Simulation summary

tetragonal PdPt$_2$V (No. 123) by HSE03 → electronic density of states near the Fermi level (within about 0.4 eV) 0.577 states/eV per atom, spin polarization near the Fermi level 24.83 %, maximum local spin moment 1.952 μ_B
monoclinic Cu$_2$LaF$_6$(110) (No. 12), film thickness 7.4 Å by WC → calculated energy band gap 0.20 eV
trigonal ordered Ga$_{0.25}$Al$_{0.75}$As (No. 156), neutral gallium-on-arsenic antisite (Ga$_{\mathrm{As}}$) (site 4 of 4), cell size N$_{atoms}$ = 32 by vdW-DF-C09 → maximum local spin moment 0.017 μ_B
orthorhombic Al$_6$Fe$_5$Mn(010) (No. 65), film thickness 18.2 Å by PBEsol → mean distance to the closest neighbouring atom 2.447 Å, geometric slab thickness excluding atomic radii 16.77 Å, min. internuclear distance 2.378 Å
monoclinic PtNiCo$_2$B$_4$ (No. 8) by PBEsol → v$_t$ (polycrystal) 3.270 km/s, Debye characteristic temperature from elastic data 536.7 K
BaTeSe (Imm2) by HSEsol → electronic density of states near the Fermi level (within about 0.4 eV) 0.142 states/eV per atom
Pb7S3SeTe3 (Cm), Bi substituting for Pb (site 4 of 7), 1 in 21 by PET-MAD-S 1.6 (machine-learned potential) → substitution energy 1.00 eV
orthorhombic AuMgRbTe$_2$ (No. 67) by B3PW91 → calculated energy band gap 3.27 eV
monoclinic Ni$_5$Nb$_3$Sb$_5$ (No. 5), manganese on the niobium site (Mn$_{\mathrm{Nb}}$) (site 1 of 2), sublattice concentration 1/6 by LDA (remark: doubtful: the moment doesn't fit the electron count, so bands are partly filled on this k-mesh) → net spin magnetization integrated over the cell 2.11 μ_B, maximum local spin moment 3.028 μ_B
tetragonal Pd$_4$Nb$_5$As$_4$(110) (No. 87), film thickness 22.2 Å by HSE06 → electron work function 4.18 eV
tetragonal Ga$_2$Zn$_2$Y (No. 129) by HSE06 (remark: doubtful: it includes the strain energy of another functional's geometry) → ΔE$_f$ -0.48 eV atom⁻¹
orthorhombic lithium manganese(III) oxide (No. 70), neutral lithium-on-manganese antisite (Li$_{\mathrm{Mn}}$), cell size N$_{atoms}$ = 32 by PBEsol+SOC → net spin magnetization integrated over the cell 3.999 μ_B, maximum local spin moment 3.468 μ_B, maximum magnitude of the site-projected orbital moment 0.014 μ_B
Cd3Zn2SeTe4 (Imm2), (100) surface, 8.8 Å film by PET-MAD-S 1.6 (machine-learned potential) → surface energy per unit area 0.29 J/m2
orthorhombic Co$_3$IrSi$_2$ (No. 26) by r²SCAN → electronic density of states near the Fermi level (within about 0.4 eV) 0.586 states/eV per atom, spin polarization near the Fermi level -38.56 %, maximum local spin moment 1.399 μ_B
orthorhombic Li$_4$K$_2$SbAs (No. 25) by r²SCAN → bulk modulus K 20 GPa
orthorhombic B$_3$Si (No. 74), neutral boron self-interstitial (B$_{\mathrm{i}}$), 32-atom cell, B-rich growth conditions by PBEsol → defect formation energy 3.46 eV
Ba3Pd7In2, (100) film, about 14 Å thick (on the ordered crystal's own axes) by v2-sregTM (remark: doubtful: a label or description may not fit the structure that was computed) → electronic density of states near the Fermi level (within about 0.2 eV) 0.490 states/eV per atom
NiAs-type aluminum phosphide(11-20) (No. 194), film thickness 5.4 Å by PBEsol → calculated energy band gap 0.00 eV; vs experiment: bulk AlP (phase not stated): band gap 2.45 eV (approximate)
hexagonal Pd$_3$CuCo$_{12}$ (No. 187) by EAM (force field) → bulk modulus K 170 GPa
Cd2GeSe4 (I-42m) by PET-MAD-S 1.6 (machine-learned potential) (remark: without LO-TO splitting) → ω$_{max}$(Γ) 274 cm^-1
LaInAl (P-6m2), neutral Al-on-La antisite, 36-atom cell by r²SCAN → electronic density of states near the Fermi level (within about 0.4 eV) 0.440 states/eV per atom
orthorhombic AgCo$_2$Nb$_4$ (No. 65) by HSE06 → cell volume per atom 15.3 A^3/atom
tetragonal GaCoGe (No. 129) by HSE06 → net magnetic moment μ 0.26 μ_B/atom
monoclinic Ba$_5$Sb$_2$O$_2$ (No. 12) by MACE-MPA-0 (machine-learned potential) → bulk modulus K 27 GPa